crystal	space group	system	functional	remark	result
reaction of OH⁻ with SiF3-SiH2CH3 in water breaking the Si-Si bond (cluster model of carbon-doped Si)	-	3 extra explicit H2O, [etchant] = 1 M, associative pathway	B3LYP-D4/C-PCM	this method missed its lab check	Gibbs free energy rise ΔG (25 °C, between the two barrier-defining points of ωB97M-V) 111.3 kJ mol⁻¹
bare Ta(110)	-	surface Ta atom (bonded to H and 10 Ta; level with the adsorbate-free surface's top heavy atom; one of 2 alike) beside the adsorbed product of the step NH3 → NH2* + H* (NH3 dissociates at a bond to H), coverage 0.81 per nm²	PBEsol ΔSCF on r²SCAN+rVV10 geometries	the product may have lower forms	E_B(Ta 4f7/2) (E_F = 0, calibrated to one experimental line) 21.92 eV; ΔE_B(Ta 4f7/2) relative to the substrate line 0.36 eV
reaction Si2H6* → 2 SiH3* on Si-terminated tetragonal WSi2(112) precovered with 4.8 CH3 per nm²	-	surface cell area 1.24 nm²	harmonic transition-state theory on r²SCAN+rVV10//rev-vdW-DF2	the same calculation in rev-vdW-DF2 missed its lab check on clean surfaces' barriers; the barrier may be too high, as the path starts above the reactants' lowest state; the layer rearranges into a higher form than its reference, and a lower one may exist	lg(k_fwd/s⁻¹) at 200 °C -8.3; lg(k_fwd/s⁻¹) at 300 °C -4.9; lg(k_fwd/s⁻¹) at 400 °C -2.5; log10 k_b (s⁻¹ per site, unit coverages) at 300 °C -3.7; log10 of the reactive uptake coefficient at 300 °C, excluding site blocking by the layer -18.2
4-atom Co nucleus on low-cristobalite SiO2(101) carrying 4.9 Si-H surface species per nm²	-	most stable cluster geometry obtained, surface reaction not included	r²SCAN+rVV10	this method missed its lab check; rests on an intact structure that is metastable against reacting with the surface; the reference is hcp Co, though this method puts fcc lower	formation energy per atom relative to the bulk metal 2.51 eV
isolated Al atom adsorbed at the B-type ledge of Rh(111) (triangular microfacet geometry)	-	-	r²SCAN+rVV10	the slab's magnetism may be an artefact	adsorption energy difference between the foot of the step and the terrace (step minus terrace, negative if the step is favored) -0.880 eV
OH-terminated amorphous Al2O3 (7.2 OH nm⁻²)	-	C atom (bonded to 3 H and C; 5.2 Å above the adsorbate-free surface's top heavy atom; one of 3 alike) of intact adsorbed Hf(NEtMe)4, adsorption density 0.45 nm⁻²	r²SCAN+rVV10	one small patch, and a learned potential made the glass; the surface is metastable, as it has a lower form; at best metastable, as a reacted form is lower	C-H bond distance 1.09 Å; bond length d(C-C) 1.53 Å
reaction MoH2(EtCp)2* → MoH2(cyclo[C(CHCH3)CHCHCHCH])(EtCp)* + H* on Mo(110) precovered with 9.1 O per nm²	-	surface cell area 1.75 nm²	optB88-vdW//rev-vdW-DF2	the same calculation in rev-vdW-DF2 missed its lab check on clean surfaces' barriers; an adsorbate's ring lies on the surface, and has nearly left its metal	intrinsic activation energy of the surface step, from the adsorbed reactant 0.41 eV
surface of amorphous InGaZnO4, initially clean, with HCl adsorbed at an areal density of 3.4 nm⁻²	-	removal of one surface atom as H2O(g), 1.16 nm² surface cell	RPBE//r²SCAN+rVV10	not checked against measurements; a rebuilt layer, which a real surface needn't reach; an upper bound; one patch of a glass that a learned potential made	energy required for removal at the least strongly held site found, any ligands being taken from the surface 1.14 eV
single Ta-for-Si substitution in the terminating Si plane of ZrSi2(021)	-	b > a > c	RPBE on rescaled rev-vdW-DF2 geometries	the same calculation in rev-vdW-DF2 missed its lab check on pure metals	substitutional formation energy E_form (Ta supplied by solid tantalum, Si removed to solid silicon) 2.77 eV; E_segr from a like site at 5.6 Å depth to this site (negative if exothermic) 0.92 eV
hydroxylated bixbyite Y2O3(111), with 3.1 bridging OH per nm²	-	surface Y atom (bonded to 5 O, and to O of the adsorbate; 1.3 Å below the adsorbate-free surface's top heavy atom) beside the adsorbed product of the step OH* + CF3COOH → O2CCF3* + H2O, coverage 0.52 per nm²	PBEsol ΔSCF on r²SCAN+rVV10 geometries	its lab check passed, but had no case like this; the product may have lower forms; less sure for a transition metal in a compound	ΔE_B(Y 3d5/2) relative to the substrate line 0.19 eV
initially bare GaN(10-10), after replacing 2 N by 3 O at 6.1 places per nm²	-	0.99 nm² surface cell	r²SCAN+rVV10	-	mean atoms-in-molecules (AIM) charge on added O attached to 3 Ga and sitting more than 0.6 Å below the highest of them -1.32 e; mean oxygen–gallium bond length for added oxygen that is 3-fold coordinated by gallium and sits over 0.6 Å below at least one of those atoms 1.903 Å
amorphous-phase ZnSnO3	-	reaction Sn-O + HF → Sn-F + H-O of one molecule with one Sn-O bond, attack at Sn with 6 O nearest neighbors, breaking a typical 2.04 Å bond to O, which has 2 Sn and 1 Zn neighbors and bond angles of 127° and 128° with that bond	r²SCAN+rVV10	this method missed its lab check on reaction energies; a learned potential made the glass; other bonds change too; the search is unsure in glasses with a metal; the molecule falls apart with no barrier; the attacked bond doesn't fully break; includes a lasting rearrangement of the glass	energy of reaction from the separated gas molecule and glass, negative when energetically favored -0.15 eV
gaseous SiF3(SMe)	-	name: trifluoro(methanethiolato)silane	binary-encounter-Bethe (BEB) theory on G0W0 levels//ωB97X-D3(BJ)	not checked against measurements	total cross section for ionization by electron impact at 12 eV 0.240 Å²; total cross section for ionization by electron impact at 15 eV 0.959 Å²; total cross section for ionization by electron impact at 20 eV 2.97 Å²; total cross section for ionization by electron impact at 30 eV 6.80 Å²; total cross section for ionization by electron impact at 50 eV 10.4 Å²; total cross section for ionization by electron impact at 70 eV 11.6 Å²
TS for inward diffusion of F at Si-terminated NiSi2(111)	-	F adlayer at 9.8 atoms nm⁻², 5 per cell, its weakest-bound atom between the most stable site no deeper than 2.58 Å and the most stable site 2.58–5.16 Å deep, other adatoms left on the surface	rev-vdW-DF2	a whole plane shifted sideways, so it may depend on the slab's size	F vib. freq. (fixed host, lower of 2 modes ⊥ to path) 275 1/cm; vibrational wavenumber of F in the frozen host (upper of two modes normal to the path) 435 1/cm
reaction 2 Ni(acac)2(g) + 7/2 [Al(N(CH3)2)3]2(g) + 13/2 H2(g) → Ni2Al3(s) + 4 Al(N(CH3)2)2(acac)(g) + 13 HN(CH3)2(g)	-	acac: acetylacetonate	RPBE//rev-vdW-DF2	this method missed its lab check, putting depositions too far uphill	reaction energy (electronic) -6.93 eV; ΔG_rxn (200 °C, each gas at 1 bar) -11.74 eV; ΔG_rxn (300 °C, each gas at 1 bar) -12.91 eV; ΔG_rxn (400 °C, each gas at 1 bar) -14.04 eV
Cu(100), with half a layer of Cl in fourfold hollows (c(2×2))	-	recoil ejection of Cu from the surface, kick along the outward normal to the Cu atom, which has 8 Cu-Cu and 2 Cu-Cl bonds to the surface and lies 1.66 Å below the highest atom, 1.01 nm² cell at 0 K, one trajectory after a recoil of 6.634 eV, the departing fragment being the kicked atoms with any ligands that hung on them, less any that have broken away	r²SCAN molecular dynamics	-	drag-back force on the escaping fragment at 13.2 fs 2.26 eV/Å; drag-back force on the escaping fragment at 24.2 fs 2.37 eV/Å; drag-back force on the escaping fragment at 38.9 fs 0.60 eV/Å; drag-back force on the escaping fragment at 51.82 fs 0.67 eV/Å; drag-back force on the escaping fragment at 68.02 fs 1.09 eV/Å; drag-back force on the escaping fragment at 85.64 fs 1.45 eV/Å
hydrogen interstitial (H_i) in amorphous Sn-Zn oxide with Sn:Zn = 1:2	-	structure 4, 154 atoms per cell	HSE06 + transition-state theory with r²SCAN prefactors	a learned potential made the glass; the activation energy is too high, to judge by measurements on In-Ga-Zn oxides	activation energy of diffusion for the defect in the +1 charge state, 100–400 °C 1.01 eV; log10 of the diffusion prefactor in cm²/s (charge +1, 100 to 400 °C) -2.2
4H-SiC	P63mc	Ir on Si's site, 4H polytype, charge 0, spin 1/2, on the hexagonal site of Si, about Cs symmetry, nucleus: Ir with 4 C at 1.99 to 2.05 Å, part of the defect and with the most spin	r²SCAN on HSE06 geometries	-	site spin magnetisation (Voronoi-cell integration) 0.373 electrons
GaAs	#216	O_i at the Ga-terminated core of the Lomer dislocation, Burgers vector 1/2⟨110⟩, line along ⟨110⟩, glide plane (001), core structure: 5/7 ring, one defect per 16.0 Å of line	HSE06 on r²SCAN geometries	the same calculation in r2SCAN missed its lab check in Si; may be much too strong, as the cell's other dislocations add to the shear; the crystal between the cell's cores is strongly sheared	E_b to the dislocation (q = 0, E_b > 0 attractive) 1.59 eV
AlN in the flat-layer P6_3/mmc-type hexagonal structure (planarity imposed), with Be on 12.5% and Hf on 12.5% of cation sites	-	cell and ions relaxed to zero stress, single Al36Be6Hf6N48 SQS cell	r²SCAN+rVV10	-	volume per cation 20.20 Å³; ratio of lattice constants c/a 1.292
monoclinic HfO2	-	N_O-N_O pair, first O site 4-coordinate by Hf, mean 2.20 Å, second O site 4-coordinate by Hf, mean 2.20 Å, spin-only moments 1 μB (charge -1) and 0 μB (charge -2), charge -2 in a higher-lying local minimum	HSE06	one charge is never the lowest (negative U); the pair isn't bound at some charges; the host also self-traps holes; such barriers missed their lab check, and real ones can be far lower	Marcus barrier for hole capture in charge state -2 0.20 eV
interstitial N2 molecule in a-InGaZnO of composition In:Ga:Zn = 5:1:6	-	at a void-edge site hosting molecular N2 at q = 0, one N coordinated to Zn at 2.49 Å, the other not metal-coordinated, E_F = E_C, N2 gas reference	DD-PBE0	a learned potential made the glass; not checked against measurements; without dispersion; one site in one model	formation energy in charge state 0 0.89 eV
pristine (0001) facet of hexagonal-phase La2O3	-	Si atom (bonded to 3 C and Cl) of intact adsorbed SiMe3Cl, adsorption density 0.83 nm⁻²	HSE06 ΔSCF on r²SCAN+rVV10 geometries	its lab check passed, but had no case like this; at best metastable, as a reacted form is lower; a little less sure, as it converged slowly	Si 2p3/2 binding energy (referenced to the vacuum level of the adsorbate-free surface, calibrated to one measured line) 106.50 eV
bare AlN(10-10)	-	ordered monolayer of the carboxylic acid C12H25NO2 (R-COOH → RCOO* + H*, R = 11-aminoundecyl, H* on a surface anion), 4.32 molecules per nm², 2 per cell	rev-vdW-DF2	not checked against measurements	reaction energy per molecule relative to the uncoated surface and gas-phase molecules (negative = favorable) -4.85 eV; area-normalized reaction energy with respect to the uncoated substrate and the vapor (negative values favorable) -20.9 eV/nm²
a free-standing (100) film of 6 cation layers cut from monoclinic (P21/c) Hf0.5Zr0.5O2	-	Hf and Zr in alternate planes, with 1 × (O replaced by 2 F) on each face per 27 Å² cell	r²SCAN+rVV10	not checked against measurements	avg. cation Bader charge, cation layer no. 1 from surface, avg. of both faces 2.66 e; avg. cation Bader charge, cation layer no. 2 from surface, avg. of both faces 2.66 e; avg. cation Bader charge, cation layer no. 3 from surface, avg. of both faces 2.66 e
Ge	-	Ga_Ge-V_Ge pair, at the measured lattice, charge -3, atom: Ge with 1 Ga at 2.42 Å and 3 Ge at 2.44 to 2.47 Å, 2.4 Å from the defect	HSE06 ΔSCF on r²SCAN geometries	such values missed their lab check; one k-point can split like atoms by about 0.3 eV	Ge 2p XPS chemical shift relative to the defect-free host -0.73 eV
polar orthorhombic (Pca21) HfO2 with Gd on 6.25% of the cation sites and compensating vacancies on 1.56% of the O sites	-	film constrained in plane to the (001) net of the polar phase, biaxially strained by +1%, own lowest-energy orientation, alloy modeled by one Hf30Gd2O63 SQS	HSE06 on r²SCAN+rVV10 geometries	not checked against measurements; 4f levels left out	calculated E_g (counting any defect levels) 4.94 eV
amorphous In-Ga-Zn-O (In:Ga:Zn = 3:1:1)	-	In atom (bonded to 6 O; 3.07 Å from the defect) at an O vacancy with one H 2.2 Å away (charge -1; as H on metal; the missing O was bonded to 2 In and 1 Zn; the metals nearest to the vacant site are In at 1.6 Å, Zn at 1.7 Å, In at 2.4 Å, Ga at 3.3 Å and In at 3.5 Å)	r2SCAN	not checked against measurements; a learned potential made the glass; it may ionize in a larger cell; metals trap two of the electrons, and in HSE06 such forms are almost never as stable as charge +1; without the cell's charged background, about 0.2 eV higher per unit of positive charge; with the core hole its sign may differ	initial-state In 1s core-level binding energy shift relative to the In average in the defect-free film 0.23 eV; initial-state In 1s core-level binding energy shift relative to the same atom in the defect-free structure -0.01 eV
monoclinic ZrO2(-111) hydroxylated to 4.5 bridged OH groups/nm²	-	N atom (bonded to N) of intact adsorbed N2O, adsorption density 0.75 nm⁻²	PBEsol ΔSCF on r²SCAN+rVV10 geometries	its lab check passed, but had no case like this; less sure, as electrons probably drifted into a level that the hole pulls down	N 1s binding energy (referenced to the vacuum level of the adsorbate-free surface, calibrated to one measured line) 406.77 eV
β-Ga2O3	#12	V_O-V_O pair, charge +1, spin 1/2, on the O site with 3 Ga at a mean 1.91 Å and the O site with 3 Ga at a mean 1.87 Å, about C1 symmetry, nucleus: Ga with 2 O at 1.90 to 1.92 Å and 1 Ga at 2.56 Å, with the most spin	DD-PBE0 on HSE06 geometries	this charge is never the stable one; the sign means little, as η is near 1	⁶⁹Ga quadrupole coupling constant 42.8 MHz
cobalt at the Σ9 (221)[1-10] symmetric tilt grain boundary in fcc iridium	-	on the Ir site under the strongest compression, 1 solute/0.89 nm²	r2SCAN	this method missed its lab check	solute segregation energy, referenced to a substitutional site in bulk Ir (negative values favour segregation) -0.09 eV
CoSi2	#225	Cd dissolved, chemical-potential range limited by precipitation of the pure elements or by vacancies forming spontaneously, without other compounds as competing phases	RPBE on r²SCAN geometries	not checked against measurements	Co-rich equilibrium activation enthalpy of interstitial diffusion, with its most stable site as the zero of energy 3.83 eV; Si-rich equilibrium activation enthalpy of interstitial diffusion, with its most stable site as the zero of energy 3.21 eV